r2SCAN+U gives lanthanum magnesium nickel oxide (La2MgNiO5) (I4/mmm) a maximum local magnetic moment of 1.62 Bohr magnetons, a magnetic polarization J of 0.00 T and a magnetic energy difference ΔE = E_other − E_FM (lowest-energy other order) of -110 meV per magnetic atom. r2SCAN gives the (001) surface of yttrium manganese aluminum germanide (YMn2AlGe) (I4mm) a surface energy σ of 1.61 J/m². r2SCAN+U predicts that potassium vanadium oxide (KV4O10) (Pma2) has a G of 22 GPa and a Young's modulus of 54 GPa. r2SCAN predicts that calcium manganese zinc phosphide (CaMnZnP2) (P2_1/m) has an average volume per atom of 19.2 Å3/atom. r2SCAN predicts that titanium vanadium carbide (Ti3VC4) (Cmmm) has a magnetic moment per atom of 0.00 Bohr magnetons per atom. r2SCAN predicts that LiNbO3-type FeInO3 (R3c) has a G of 74 GPa and a Young's modulus of 194 GPa. r2SCAN+rVV10 gives TcClF3 (P-1) a theoretical density of 3.88 g/cc and a crystal binding energy relative to isolated atoms of 4.11 eV/atom. r2SCAN gives erbium ruthenium oxide (ErRu3O9) (P-3m1) a theoretical density of 6.22 g/cc and a decomposition energy ΔE_d (compound minus competing phases) of 50 meV/atom. r2SCAN predicts that lanthanum gallium oxide (LaGaO2) (Pnma) has an average volume per atom of 16.6 Å3/atom. r2SCAN gives niobium boride (Nb4B) (Pmmm) a magnetic moment per atom of 0.00 Bohr magnetons per atom. r2SCAN gives intermetallic TiPdAu3 (Cm) an average volume per atom of 16.3 Å3/atom. r2SCANh predicts that lithium magnesium manganese nitride (Li4MgMnN4) (I-42m) has a computed energy gap of 0.64 eV. r2SCAN+U predicts that Fe3GaO4F4 (P1) has a formation energy from the elements of -2.19 eV/atom. r2SCAN predicts that Ti13Mn5Cu6O4 (C2/m) has a theoretical density of 6.12 g/cc, a decomposition energy ΔE_d (compound minus competing phases) of 17 meV/atom, a crystal binding energy relative to isolated atoms of 4.92 eV/atom and a total density of states (TDOS) at E_F of 0.59 per eV per atom. r2SCAN+rVV10 gives palladium scandium telluride (PdScTe3) (P-31c) a magnetic moment per atom of 0.00 Bohr magnetons per atom. HSE06 gives gallium aluminum vanadium oxide (GaAl2V3O12) (P-1) a computed direct band gap of 4.90 eV, a theoretical density of 3.61 g/cc and a decomposition energy ΔE_d (compound minus competing phases) of 13 meV/atom. the learned potential PET-MAD, at its own relaxed structure and not DFT's predicts that MgGeP2 (P-3m1) has a MLIP-relaxed volume of 22.34 Å3/atom, a formation energy ΔE_f with structures relaxed and evaluated by a machine-learned interatomic potential of -0.143 eV/atom and a ML-potential decomposition energy (negative if stable, all structures relaxed with the same potential) of 258 meV/atom. PBEsol predicts that FeSi2P3 (Imm2) has a bulk modulus of 104 GPa. r2SCAN+rVV10 gives Cu(OH)Br (P-1) a formation energy from the elements of -0.75 eV/atom. r2SCAN+U gives zinc iron oxide (Zn2Fe7O12) (Imm2) a magnetic moment per atom of 1.24 Bohr magnetons per atom. r2SCAN gives Sr3Nb2CS4 (P312) a magnetic moment per atom of 0.00 Bohr magnetons per atom. r2SCAN+rVV10 predicts that Be4P2Te (P3m1) has a magnetic moment per atom of 0.00 Bohr magnetons per atom. r2SCAN predicts that iron platinum silicide (FePtSi2) (P2_1/c) has a formation energy from the elements of -0.46 eV/atom. HSE06 predicts that barium strontium copper sulfide (BaSrCu2S3) (P2_12_12_1) has an average volume per atom of 22.8 Å3/atom.